{"formula": "tetragonal B2 Ta2 Ti1", "sg": "P4/mbm", "xc": "r2SCAN", "volume [Å³/atom]": 12}
{"formula": "C16H18N2O3", "sg": "P21", "xc": "r2SCAN+rVV10", "energy of formation [eV/atom]": -0.2}
{"formula": "monoclinic Ag2 Al2 Au3", "sg": "C2/m", "xc": "r2SCAN", "unscreened plasma energy of free electrons [eV]": 6.68, "least unscreened plasma energy over polarisations [eV]": 6.06, "plasmonic quality −ε1/ε2 at 633 nm": 0.36, "sunlight absorbed by an opaque piece [%]": 28, "daylight through a 10 nm film [%]": 21, "width of hyperbolic range [eV]": 0.00}
{"formula": "orthorhombic As1 Se1 Tm1", "sg": "Pnma", "xc": "r2SCAN", "mean Bader basin volume (Tm) [Å³]": 14.6, "mean Bader basin volume (As) [Å³]": 22.6, "mean Bader basin volume (Se) [Å³]": 27.2}
{"formula": "rhombohedral B1 La2 Pt6 Zn1", "sg": "R-3m", "xc": "r2SCAN", "electrons per atom (filled shells, Zn 3d)": 9.9, "band centre from the Fermi level (filled shells, Zn 3d) [eV]": -7.33, "electrons per atom (filled shells, B 2p)": 2.7, "band centre from the Fermi level (filled shells, B 2p) [eV]": -5.18}
{"formula": "monoclinic Mg1 O6 V1 Y2", "sg": "C2/m", "xc": "r2SCAN+U", "net moment [μB/atom]": 0.0}
{"formula": "tetragonal Au5 Cu4 Mn1", "sg": "P4/mmm", "xc": "r2SCAN", "elastic constant (C11) [GPa]": 147, "elastic constant (C12) [GPa]": 147, "elastic constant (C13) [GPa]": 146, "elastic constant (C33) [GPa]": 163, "elastic constant (C44) [GPa]": 67.2, "elastic constant (C66) [GPa]": 79.1}
{"formula": "orthorhombic Ga6 Ni5 Ru1", "sg": "Cmmm", "xc": "r2SCAN", "permittivity at 633 nm (ε1)": -1.9, "permittivity at 633 nm (ε2)": 13}
{"formula": "La2Pd4Ga5", "sg": "Fmmm", "xc": "r2SCAN", "states at the Fermi level per eV per atom of its element (La 5d)": 0.47, "states at the Fermi level per eV per atom of its element (La 4f)": 0.071, "states at the Fermi level per eV per atom of its element (Pd 4d)": 0.15, "states at the Fermi level per eV per atom of its element (Ga 4s)": 0.032, "states at the Fermi level per eV per atom of its element (Ga 4p)": 0.31}
{"formula": "monoclinic Cu1 Mg1 Mn3 O8", "sg": "C2/m", "xc": "r2SCAN+U", "energy of formation [eV/atom]": -1.8}
{"formula": "FrLiPo", "sg": "P4/nmm", "xc": "HSE06", "computed least direct gap [eV]": 1.97, "computed band gap with spin-orbit coupling [eV]": 1.06, "computed least direct gap with spin-orbit coupling [eV]": 1.20}
{"formula": "tetragonal Au1 Sn1 Ti2", "sg": "P4/mmm", "xc": "r2SCAN", "energy of formation [eV/atom]": -0.4}
{"formula": "CaZn2In", "sg": "Pmma", "xc": "r2SCAN", "mean Bader basin volume (Ca) [Å³]": 14.9, "mean Bader basin volume (Zn) [Å³]": 18.0, "mean Bader basin volume (In) [Å³]": 32.5}
{"formula": "monoclinic Ir1 Li1 O6 Pr2", "sg": "P21/c", "xc": "r2SCAN", "mean Bader charge (Li) [e]": 0.90, "mean Bader charge (Pr) [e]": 2.23, "mean Bader charge (Ir) [e]": 1.95, "mean Bader charge (O) [e]": -1.22}
{"formula": "tetragonal Ag2 Ca3 Mg1", "sg": "P4/mmm", "xc": "r2SCAN", "field gradient Vzz (Mg) [×10²¹ V/m²]": -0.25, "field gradient's asymmetry (Mg)": 0.00, "quadrupole coupling size (Mg) [MHz]": 1.23, "highest NQR line (Mg) [MHz]": 0.368, "field gradient Vzz (Ag) [×10²¹ V/m²]": -1.12, "field gradient's asymmetry (Ag)": 0.00}
{"formula": "tetragonal Li6 Po2 Se1", "sg": "I4/mmm", "xc": "r2SCAN shifted to the HSE06 gap", "onset of direct absorption at 1 per μm [eV]": 2.90, "computed onset above band gap [eV]": 0.10, "onset of direct absorption at 10 per μm [eV]": 3.96, "direct absorption at 589 nm [per μm]": 0.00, "efficiency of an ideal solar cell 0.5 μm thick by direct absorption [%]": 5.5}